According to ωB97M-V with measured sublimation enthalpies, the reaction IrCl(CO)3(g) + HCOOH(g) → Ir(s) + CO2(g) + 3 CO(g) + 1/2 H2(g) + HCl(g) (remark: this method missed its lab check) has a heat of reaction at 298 K (ΔH) of 0.97 eV.
At the ωB97M(2) with measured sublimation enthalpies level, Ru(CH2CHCHCH2)(CO)3(g) + 4/3 HCHO(g) → Ru(s) + 2 C2H2(g) + 13/3 CO(g) + 7/3 H2(g) (remark: the same calculation in ωB97M-V missed its lab check) shows a heat of reaction at 298 K (ΔH) of 5.92 eV.